First-principles data

compound  case  method  remark  Cu 2p3/2 binding energy (referenced to the Fermi level, calibrated to one measured line) [eV]  E_B(Cu 2p3/2) − E_B(substrate Cu 2p3/2) [eV]
clean Cu(111)  surface Cu atom (bonded to H and 9 Cu, and to Si of the adsorbate; 0.1 Å above the adsorbate-free surface's top heavy atom; one of 2 alike) beside intact adsorbed SiH2(NHtBu)2, coverage 0.67 per nm²  RPBE ΔSCF on r2SCAN+rVV10 geometries  its lab check passed, but had no case like this  933.28  0.47